Calculated properties

Na2CaP4O12 (space group P4/nbm), conduction electrons by r²SCAN with spin–orbit coupling => S (300 K, doping 1e+18 cm⁻³) -408 μV/K, S (300 K, doping 1e+19 cm⁻³) -217 μV/K, S (300 K, doping 1e+20 cm⁻³) -70 μV/K
InSbS4 (space group P2/m), conduction electrons by HSE06 with spin–orbit coupling => S (300 K, doping 1e+18 cm⁻³) -486 μV/K, S (300 K, doping 1e+19 cm⁻³) -289 μV/K, S (300 K, doping 1e+20 cm⁻³) -109 μV/K, S (300 K, doping 1e+21 cm⁻³) -33 μV/K
BaMg2O3 (space group Immm), holes in the valence band by r²SCAN with spin–orbit coupling => S (300 K, doping 1e+18 cm⁻³) 524 μV/K, S (300 K, doping 1e+19 cm⁻³) 328 μV/K, S (300 K, doping 1e+20 cm⁻³) 153 μV/K, S (300 K, doping 1e+21 cm⁻³) 96 μV/K
Ag2CdGeS4 (space group Pna21), conduction electrons by HSE06 with spin–orbit coupling => S (300 K, doping 1e+18 cm⁻³) -283 μV/K, S (300 K, doping 1e+19 cm⁻³) -114 μV/K, S (300 K, doping 1e+20 cm⁻³) -31 μV/K